Simulation summary

Compound; Case; Functional; Remark; Initial-state Be 1s core-level binding-energy shift relative to the perfect crystal, averaged over 3 atoms 1.8 Å from the defect center [eV]; Defect-induced change in the 1s binding energy of one beryllium atom 1.9 Å from the center of the defect (initial-state model, relative to the perfect crystal) [eV]
alpha-beryllium oxide; vacancy-hydrogen pair (V_O–Hᵢ), charge state +1; r²SCAN; "such values missed their lab check, which had only other elements; the H fills the vacancy; functionals differ on Be's initial-state shifts"; 1.05; 1.07